DFT results

| formula | space group | functional | result |
|---|---|---|---|
| MoPdPt | Pnma | r²SCAN | reflectivity at 450 nm 64 %; reflectivity at 550 nm 61 %; reflectivity at 633 nm 61 %; reflectivity at 650 nm 61 % |
| C12H12Na2O14Rb2 | P-1 | r2SCAN+rVV10 | elastic stiffness constant C44 18.5 GPa; elastic stiffness constant C55 18.6 GPa; elastic stiffness constant C66 23.7 GPa; elastic stiffness constant C14 11.6 GPa; elastic stiffness constant C15 8.3 GPa; elastic stiffness constant C16 13.7 GPa |
| LaZn4Ga2 | Cmmm | r²SCAN | average QTAIM charge of La 1.42 e; average QTAIM charge of Zn -0.10 e; average QTAIM charge of Ga -0.51 e |
| Y5Cu2Zn | I4/mcm | r²SCAN | DOS at the Fermi level 1.15 per eV per atom |
| FePd6Cu | P4/mmm | r²SCAN | DOS at the Fermi level 0.85 per eV per atom |
| Ir5In2B4 | Cm | r²SCAN | average Bader volume of Ir 17.3 Å³; average Bader volume of In 15.7 Å³; average Bader volume of B 7.3 Å³ |
| Pt4AuIn | P2_1/m | r²SCAN | lightness (L*) 83; a* 1; CIE 1976 b* coordinate 4; CIE 1976 a,b chroma 5 |
| C14H18Cl2N2O2Ti | Cc | r2SCAN+rVV10 | nitrogen 2p occupation number per atom 3.6; VBM-referenced center of mass of the occupied N 2p partial DOS -4.00 eV; hydrogen 1s occupation number per atom 0.7; VBM-referenced center of mass of the occupied H 1s partial DOS -5.08 eV; titanium 3d occupation number per atom 2.1; VBM-referenced center of mass of the occupied Ti 3d partial DOS -2.34 eV |